Computed values

[r²SCAN] VPt6Au (space group P4/mmm): net moment = 0.00 μB/atom